amorphous InGaZnO4 (cooled at 3 K/ps), In atom (neighbours O at 2.04, 2.06, 2.13, 2.17 and 2.27 Å; nearest metal Zn at 3.05 Å; 3.22 Å from the defect) at an O vacancy (charge +1; the missing O was bonded to 1 In and 2 Ga; nearest metals Ga at 1.8 Å, Ga at 2.0 Å, In at 2.5 Å, In at 3.2 Å and Ga at 3.7 Å)
functional: LAK on r2SCAN geometries
remark: a learned potential made the glass; this form is never the stable one in HSE06
s-projected atomic spin population (PAW sphere): -0.002 electrons
α minus β p-electron population in the atom's PAW sphere: -0.002 electrons
d-projected spin population within the atomic PAW sphere: 0.000 electrons

amorphous SiO2 with 4.1 OH per nm², reaction O-H* + Hf(NMe2)4 → O-Hf(NMe2)3* + HNMe2 (Hf(NMe2)4 = tetrakis(dimethylamido)hafnium) at a full inhibitor layer of butyltrihydroxysilane (bound by Si(nBu)(OH)3 + H* → SiC4H11O2* + H2O; 2.8 per nm²), less one molecule per cell,, 1.45 nm² cell
functional: r2SCAN+rVV10
remark: not checked against measurements; one patch of a glass that a learned potential made; the slab has a lower form
reaction energy from the separated reactants to the adsorbed products: -2.73 eV
overall energy change of reaction from isolated reactants to isolated products: -1.94 eV